IrPt (space group P4/mmm, No. 123) / r²SCAN (remark: doubtful) / mean Fermi velocity: 4.347 10⁵ m/s
RuCuAl2 (space group R3m, No. 160) / OFR2 (remark: doubtful) / mean Fermi velocity: 4.715 10⁵ m/s
LiAu2Sn (space group Fm-3m) / WC (remark: doubtful) / mean Fermi velocity: 10.11 10⁵ m/s
HfTiRu2 (space group Fm-3m) / mBEEF (remark: doubtful) / mean Fermi velocity: 5.534 10⁵ m/s
PtGaAgZn (space group P4mm) / rSCAN (remark: doubtful) / mean Fermi velocity: 9.321 10⁵ m/s
NbAg (space group P4/nmm, No. 129) / LDA (remark: doubtful) / mean Fermi velocity: 5.393 10⁵ m/s
Pd2PtSn (space group P4/mmm, No. 123), -1.5% biaxial strain in the (001) plane / HISS / mean Fermi velocity: 3.599 10⁵ m/s / energy relative to the unstrained cell: 6.247 meV/atom / mean in-plane stress, positive in tension: -4.400 GPa
BaSbAs (space group P3m1, No. 156) / WC (remark: doubtful) / mean Fermi velocity: 6.197 10⁵ m/s
PdNiAuIn (space group Pmmm, No. 47), -3% biaxial strain in the (001) plane, other dimensions held / HSE06 (remark: doubtful) / mean Fermi velocity: 7.205 10⁵ m/s
AuCa (space group Cmcm, No. 63) / WC (remark: doubtful) / mean Fermi velocity: 5.185 10⁵ m/s
ScHfCuZn (space group P4mm, No. 99) / optB88-vdW (remark: doubtful) / mean Fermi velocity: 1.967 10⁵ m/s
PtAg3 (space group Pm-3m, No. 221), +2% biaxial strain in the (111) plane / LDA (VWN) (remark: doubtful) / mean Fermi velocity: 8.800 10⁵ m/s
LaTiPd2 (space group P4/mmm, No. 123), on the lattice of LaScPd2 / r2SCAN+SOC (remark: doubtful) / mean Fermi velocity: 3.206 10⁵ m/s
Ag2ScGe (space group P4/mmm, No. 123) / r²SCAN (remark: doubtful) / mean Fermi velocity: 5.389 10⁵ m/s
RuAgZn2 (space group P4/mmm, No. 123), on the lattice of RuCuZn2 / HSE06 (remark: doubtful) / mean Fermi velocity: 6.463 10⁵ m/s
tetrataenite (NiFe), -1.5% uniaxial strain along [100] / TPSS (remark: doubtful) / mean Fermi velocity: 4.739 10⁵ m/s
Ge3C (space group R3m, No. 160) / PBEsol / mean Fermi velocity: 4.316 10⁵ m/s / shear modulus (Hill average): 49.42 GPa / Young's modulus (Hill average): 125.5 GPa / elastic constant C11: 139.4 GPa / elastic constant C12: 58.12 GPa / elastic constant C13: 53.27 GPa
Ag3In (space group P-6m2, No. 187) / HSE06 (remark: doubtful) / mean Fermi velocity: 13.73 10⁵ m/s
YGaSi2 (space group P4/mmm, No. 123), on the lattice of YGaAl2 / MS-B86bl (remark: doubtful) / mean Fermi velocity: 7.178 10⁵ m/s
LaRuZn (space group P-6m2) / r²SCAN (remark: doubtful) / mean Fermi velocity: 3.437 10⁵ m/s / Drude plasma energy (along c): 2.061 eV / resistivity times mean free path, ρλ (along c): 46.99 10⁻¹⁶ Ω m²
Sc2MgZn (space group P4/mmm, No. 123) / HSEsol (remark: doubtful) / mean Fermi velocity: 3.402 10⁵ m/s
NbAu (space group Pmma, No. 51) / LDA (remark: doubtful) / mean Fermi velocity: 4.199 10⁵ m/s
CaCu (space group R-3m, No. 166) / HSE06 (remark: doubtful) / mean Fermi velocity: 6.568 10⁵ m/s
Ba2AuCu (space group P4/mmm, No. 123) / MS1 (remark: doubtful) / mean Fermi velocity: 4.218 10⁵ m/s